DFT results

With r2SCAN+rVV10, we obtain for a free-standing (001) slab of polar orthorhombic (Pca21) Hf0.5Zr0.5O2 with 6 cation layers (alternating hafnium and zirconium planes, polar direction c, 1 by 2 cell of area 53 Å² in which the positive face gains 1 F⁻ and the negative face has 1 O replaced by F) (remark: not checked against measurements; includes the effect of the field from its faces' net charge) an excess stress per face along the cell's 5.04 Å edge (positive if tensile) of -1.32 N/m, an excess stress per face perpendicular to the cell's 5.04 Å edge (positive if tensile) of 2.34 N/m and a magnitude of the shear excess stress per face along the cell's 5.04 Å edge of 0.39 N/m.